Simulation summary

Within PW91, Ti3Nb2N5 (R-3m) is found to have a density of states within about 0.2 eV of the Fermi energy of 0.403 states/eV per atom.
caesium silver antimony iodide (P4/mmm) (-2.25% uniaxial strain along [110]) was studied in DFT-PBE, where its theoretical band gap equals 0.00 eV.
TiAlCu2 (P4mm) was studied in MACE-MPA-0 (machine-learned potential), where its second-order elastic constant C44 equals 96.70 GPa, its Hill-averaged Poisson ratio equals 0.322, its polycrystalline longitudinal sound velocity equals 5.704 km s⁻¹, its transverse elastic wave velocity in the polycrystal equals 2.925 km s⁻¹ and its Θ_D (elastic) equals 405.2 K.
CoCu2 (I4/mmm) was studied in MACE-MPA-0 (machine-learned potential), where its formation energy equals 0.13 eV/atom.
Within optB88-vdW, WNbSe4 (P-6m2) is found to have a density of states within about 0.2 eV of the Fermi energy of 0.465 states/eV per atom.
HgZn2SeTe2 (P3m1) was studied in DFT-PBEsol, where its K_0 equals 51 GPa.
GaIn2PAs2 (I-4m2) was studied in DFT-PBE, where its volume equals 26.6 Å^3/atom.
Within DFT-r2SCAN, TaNbCN (P4/mmm) (+2.4% biaxial strain in the (001) plane) is found to have a volume of 11.4 Å^3/atom.